First-principles data

| Compound | Space group | Theory | Remark | Formation energy referenced to the P63/mmc phases of PtTe and PtSe [meV/atom] |
|---|---|---|---|---|
| rhombohedral Pt6TeSe5 | R32 | PET-MAD-S 1.6 (machine-learned potential) | doubtful: the cell and its end members may not have kept one structure | -8.809 |